Task: estimate the r2SCAN+D3(BJ)-ATM+SOC result for WTiSi3C5 (space group P3m1, No. 156) (-0.8% uniaxial strain along [11-20]) (remark: doubtful: the cells may differ in a second way, such as a distortion that only some of them made, so their differences needn't come from the stated change).
Answer: density of states within about 0.2 eV of the Fermi energy 0.250 states/eV per atom, E(ε) − E(0) -0.322 meV/atom and uniaxial normal stress (compression negative) -1.676 GPa

Q: What does DFT (LDA) give for MnPd5 (space group Cmmm)?
A: The density of states within about 0.2 eV of the Fermi energy is 1.244 states/eV per atom, the spin polarisation in the vicinity of the Fermi level is 23.72 % and the highest spin magnetic moment among all atomic sites is 3.598 μ_B.

Task: estimate the AM05 result for TiAu2 (space group I4/mmm, No. 139).
Answer: density of states within about 0.2 eV of the Fermi energy 0.721 states/eV per atom, mean magnitude of the group velocity on the Fermi surface 1.852 10⁵ m/s, spin polarisation in the vicinity of the Fermi level 19.17 % and highest spin magnetic moment among all atomic sites 0.199 μ_B

Q: What does PBEsol+SOC give for CoPdAg2In (space group P3m1, No. 156) (+1.6% biaxial strain in the (0001) plane)?
A: The density of states within about 0.2 eV of the Fermi energy is 1.036 states/eV per atom, the highest spin magnetic moment among all atomic sites is 1.881 μ_B and the maximum absolute site-resolved orbital moment m_orb is 0.182 μ_B.

Task: estimate the DFT (LDA) result for NbPt2S2Se4 (space group P3m1) (remark: doubtful: it relaxed to a cell whose proportions differ from the given one's by over 8%).
Answer: density of states within about 0.2 eV of the Fermi energy 0.392 states/eV per atom

Task: estimate the hybrid DFT (HSE06) result for SrMg2InSn (space group I4mm, No. 107) (+5.4% shear strain between [110] and [001]).
Answer: density of states within about 0.2 eV of the Fermi energy 0.224 states/eV per atom, E(ε) − E(0) 8.782 meV/atom and shearing stress 1.838 GPa

Q: What does optB86b-vdW give for IrRhAgGa (space group F-43m, No. 216) (on the lattice of IrRhZnGa)?
A: The density of states within about 0.2 eV of the Fermi energy is 0.937 states/eV per atom and the mean magnitude of the group velocity on the Fermi surface is 3.767 10⁵ m/s.

Q: What does hybrid DFT (HSE06) give for vanadium aluminum carbide MAX phase (space group P6_3/mmc, No. 194) (-0.5% biaxial strain in the (10-10) plane)?
A: The density of states within about 0.2 eV of the Fermi energy is 0.415 states/eV per atom, the E(ε) − E(0) is 0.808 meV/atom and the average in-plane stress (tensile positive) is -2.231 GPa.

Q: What does r2SCAN+SOC give for Mg3Zn2In (space group P4/mmm, No. 123)?
A: The density of states within about 0.2 eV of the Fermi energy is 0.328 states/eV per atom.

Task: estimate the DFT (LDA) result for TiRuAl2 (space group Fm-3m, No. 225).
Answer: density of states within about 0.2 eV of the Fermi energy 1.317 states/eV per atom, mean magnitude of the group velocity on the Fermi surface 2.165 10⁵ m/s and highest spin magnetic moment among all atomic sites 0.000 μ_B

Q: What does hybrid DFT (HSE06) give for MgYNiCu (space group F-43m, No. 216)?
A: The density of states within about 0.2 eV of the Fermi energy is 0.605 states/eV per atom and the mean magnitude of the group velocity on the Fermi surface is 6.207 10⁵ m/s.

Task: estimate the DFT-PBEsol result for RuCu3 (space group Pmmm).
Answer: density of states within about 0.2 eV of the Fermi energy 0.732 states/eV per atom, mean magnitude of the group velocity on the Fermi surface 3.969 10⁵ m/s, Voigt–Reuss–Hill shear modulus 64.36 GPa, E_VRH 174.4 GPa, orientationally averaged unscreened plasma frequency 5.843 eV and direction-averaged ρλ 7.691 10⁻¹⁶ Ω m²

Task: estimate the hybrid DFT (HSE06) result for Ti2GaP (space group R-3m, No. 166).
Answer: density of states within about 0.2 eV of the Fermi energy 0.467 states/eV per atom and mean magnitude of the group velocity on the Fermi surface 3.135 10⁵ m/s

Q: What does DFT-PBEsol give for Fe4Ir (space group I4/m) (+1% uniaxial strain along [110])?
A: The density of states within about 0.2 eV of the Fermi energy is 0.953 states/eV per atom, the spin polarisation in the vicinity of the Fermi level is 3.24 %, the highest spin magnetic moment among all atomic sites is 2.476 μ_B, the E(ε) − E(0) is 0.700 meV/atom and the uniaxial normal stress (compression negative) is 1.917 GPa.

Task: estimate the HISS+SOC result for TaRh4Al5 (space group P4/mmm, No. 123).
Answer: density of states within about 0.2 eV of the Fermi energy 0.211 states/eV per atom

Task: estimate the r2SCAN+SOC result for Pt5Au (space group P4/mmm, No. 123) (+2.4% biaxial strain in the (001) plane, other dimensions held).
Answer: density of states within about 0.2 eV of the Fermi energy 1.285 states/eV per atom, E(ε) − E(0) 26.96 meV/atom and average in-plane stress (tensile positive) 10.65 GPa

Q: What does hybrid DFT (HSE06) give for CrB-type ZrPd?
A: The density of states within about 0.2 eV of the Fermi energy is 0.409 states/eV per atom and the mean magnitude of the group velocity on the Fermi surface is 4.411 10⁵ m/s.

Q: What does DFT (r2SCAN) give for Ta2VB4 (space group Immm, No. 71)?
A: The density of states within about 0.2 eV of the Fermi energy is 0.335 states/eV per atom.

Task: estimate the GFN1-xTB (tight binding) result for Si2Ge3C (space group Imm2, No. 44) (+2.25% shear strain between [010] and [100]).
Answer: density of states within about 0.2 eV of the Fermi energy 0.029 states/eV per atom, E(ε) − E(0) 1.017 meV/atom and shearing stress 0.742 GPa

Q: What does AM05 give for CaLaPdZn2 (space group Imm2, No. 44)?
A: The density of states within about 0.2 eV of the Fermi energy is 0.688 states/eV per atom.

Task: estimate the HSEsol result for WMoAl2 (space group Pm).
Answer: density of states within about 0.2 eV of the Fermi energy 0.405 states/eV per atom

Task: estimate the DFT-PBEsol result for CuSn2 (space group C2/m, No. 12) (on the lattice of AgSn2).
Answer: density of states within about 0.2 eV of the Fermi energy 0.415 states/eV per atom, orientationally averaged unscreened plasma frequency 7.335 eV and direction-averaged ρλ 9.927 10⁻¹⁶ Ω m²

Task: estimate the r2SCAN+rVV10 result for FeIrCu2 (space group P4mm, No. 99) (remark: not the ground state).
Answer: density of states within about 0.2 eV of the Fermi energy 0.802 states/eV per atom, mean magnitude of the group velocity on the Fermi surface 3.813 10⁵ m/s, spin polarisation in the vicinity of the Fermi level -3.61 % and highest spin magnetic moment among all atomic sites 3.027 μ_B

Q: What does AM05 give for MgInAl (space group Imma) (remark: doubtful)?
A: The density of states within about 0.2 eV of the Fermi energy is 0.402 states/eV per atom.